DFT results

Within DD-PBE0 on HSE06 geometries, S on Si's site next to interstitial Cl in diamond cubic Si in Fd-3m (charge 0, spin 1/2, about Cs symmetry, nucleus: Cl with 1 Si at 2.09 Å, part of the defect, 2.76 Å from the atom with the most spin) is found to have a quadrupole coupling eQVzz/h of ³⁵Cl of -37.0 MHz and a net spin on the atom (in its Voronoi cell) of 0.026 electrons.
A Cl-on-O substitution paired with the Al vacancy in α-Al₂O₃ (charge +1, spin 1/2, about C1 symmetry, nucleus: Cl with 1 O at 1.67 Å and 2 Al at 2.55 to 2.57 Å, part of the defect, 2.26 Å from the atom with the most spin) was studied in r²SCAN on HSE06 geometries (remark: the ground state is unsure), where its quadrupole coupling eQVzz/h of ³⁵Cl equals -99.9 MHz and its net spin on the atom (in its Voronoi cell) equals 0.184 electrons.